Within r²SCAN+rVV10, a surface Ru atom (bonded to H, 6 Al and 4 Ru, and to C and Pt of the adsorbate; 0.2 Å above the adsorbate-free surface's top heavy atom) beside intact adsorbed Pt(MeCp)Me3 on bare RuAl(110) (coverage 1.00 per nm²) (remark: partly dissociated, with a bond stretched by over 18%; at best metastable, as a reacted form is lower) is found to have a r(Ru_surf–Pt_ads) of 2.79 angstrom.